Q: What does HSE give for KHgF3 [Pm-3m]?
A: The Poisson's ratio from the Hill-averaged bulk and shear moduli is 0.383, the polycrystalline longitudinal elastic wave velocity vl is 3.790 km s⁻¹, the polycrystalline shear wave velocity is 1.649 km s⁻¹ and the Debye temperature (elastic) is 208.9 K.

Q: What does vdW-DF2 give for tetragonal SrCrO2 [P4/mmm, No. 123]?
A: The largest atomic spin magnetic moment is 3.113 Bohr magnetons.

Task: estimate the HSE result for orthorhombic Zn3SeTe2 [C222, No. 21] (ε_biax = -1.5% in the (001) plane).
Answer: me* 0.10 m_e

Task: estimate the mBEEF result for Ir5Sn2 [P4/mmm].
Answer: enthalpy of formation 0.23 eV/atom